DFT results

NbW₂MoB₄ in No. 38 was studied in r²SCAN, where its unscreened Drude plasma energy equals 5.49 eV, its lowest principal unscreened plasma frequency equals 5.44 eV, its LSPR quality factor −ε′/ε″ (λ = 633 nm) equals 0.27, its solar absorptance α_s (opaque) equals 36 %, its daylight transmittance of a 10 nm film equals 25 % and its hyperbolic bandwidth equals 0.00 eV. Within r²SCAN, LaMgSn in No. 129 is found to have an absorptive part of the interband relative permittivity at 3 eV of 18 and an absorptive part of the interband relative permittivity at 5 eV of 7.8. KSrSnCl₅ in No. 15 was studied in r2SCAN+rVV10, where its average partial charge on potassium by Bader partitioning equals 0.88 e, its average partial charge on strontium by Bader partitioning equals 1.63 e, its average partial charge on tin by Bader partitioning equals 1.29 e and its average partial charge on chlorine by Bader partitioning equals -0.76 e. H-phase Ti₂AlN was studied in r²SCAN, where its Ti 3d PDOS per atom integrated over occupied states equals 2.7, its band center ε_3d − E_F of occupied Ti states equals -2.47 eV, its Al 3p PDOS per atom integrated over occupied states equals 2.4, its band center ε_3p − E_F of occupied Al states equals -2.96 eV, its N 2p PDOS per atom integrated over occupied states equals 4.1 and its band center ε_2p − E_F of occupied N states equals -5.52 eV. HgCdTeS in No. 160 was studied in r2SCAN+rVV10, where its solar absorptance α_s (opaque) equals 72 %, its daylight transmittance of a 10 nm film equals 54 %, its hyperbolic bandwidth equals 0.00 eV and its interband ε_2 averaged over 800–2500 nm equals 1.8. Within r²SCAN, Ca₂CuO₃ in No. 71 is found to have a C44 of 112 GPa, a C55 of 48.2 GPa and a C66 of 43.0 GPa. Within r2SCAN+rVV10, C₁₀H₁₂N₄O₅S in No. 1 is found to have a m_e* (DOS) of 13 m₀, an effective DOS N_c (T = 300 K) of 1.1e+21 per cm³, a splitting between the lowest and second-lowest conduction bands of 0.79 eV, a hole effective mass of 8.9 m₀, a valence band DOS mass of 9.3 m₀ and an effective valence band density of states (300 K) of 7.2e+20 per cm³. Within r2SCAN+U shifted to the HSE06 gap, K₂CrOF₅ in No. 63 is found to have a long-wavelength limit of the optical refractive index n_∞ of 1.59, an electronic part of the relative permittivity (ε_el) of 2.52, an optical constant n at 589 nm of 1.61, a birefringence in the long-wavelength limit of 0.207, a birefringence at 589 nm of 0.229 and an Abbe value of 35. Within r²SCAN, TlCuMnSe₂ in No. 119 is found to have an average atomic basin volume of thallium from Bader analysis of 30.0 Å³, an average atomic basin volume of copper from Bader analysis of 14.3 Å³, an average atomic basin volume of manganese from Bader analysis of 12.9 Å³ and an average atomic basin volume of selenium from Bader analysis of 28.6 Å³. Ca₂Ni₃PdP₄ in No. 115 was studied in r²SCAN, where its real part of the relative permittivity at 633 nm equals -6.6 and its optical dielectric constant (imaginary part, 633 nm) equals 13. Rb₃Nd₂TbTe₆ in No. 12 was studied in r2SCAN+rVV10, where its effective mass of electrons equals 0.49 m₀. Within r2SCAN shifted to the HSE06 gap, Mn₂TiS₄ in No. 12 is found to have a calculated energy difference ΔE (absorption onset minus band gap) of 0.05 eV, a direct absorption edge (α = 10 μm⁻¹) of 0.82 eV, an absorption coefficient at 589 nm from direct transitions of 56 per μm and an ideal solar cell efficiency for a 0.5 μm thick absorber with direct absorption only of 22.1 %. PdCuAu2 in P4/mmm was studied in r²SCAN, where its Pd 4d partial density of states at the Fermi level per eV per Pd atom equals 0.29, its Cu 3d partial density of states at the Fermi level per eV per Cu atom equals 0.093 and its Au 5d partial density of states at the Fermi level per eV per Au atom equals 0.086. In₂GaSe₄ in No. 121 was studied in r2SCAN+rVV10, where its product of resistivity and electron mean free path along the least favourable axis equals 53.4 ×10⁻¹⁶ Ω m². Within r2SCAN+rVV10, C₁₇H₂₀Br₂O in No. 4 is found to have a calculated band gap of 2.6 eV. Within r²SCAN, Rb₃TaF₇ in No. 8 is found to have a site-resolved magnetic moment (Ta) of 0.41 μB.